crystal, symmetry, case, theory, remark, solute-vacancy binding energy (positive if they attract) [eV]
Mo1 P1, P-6m2, "beryllium diffusion by exchange with a vacancy, on the Mo sublattice, in a pair with one Mo vacancy", PBEsol on r2SCAN geometries, not checked against measurements; a structure wasn't relaxed in its final electronic state, 0.23
Al1 Os1, Pm-3m, "manganese diffusion by exchange with a vacancy, on the Os sublattice, in a pair with one Os vacancy", optB86b-vdW on r2SCAN geometries, not checked against measurements, 0.07
Al3 Ru2, I4/mmm, "calcium diffusion by exchange with a vacancy, on the Al sublattice, in a pair with one Al vacancy", optB86b-vdW on r2SCAN geometries, not checked against measurements, 0.53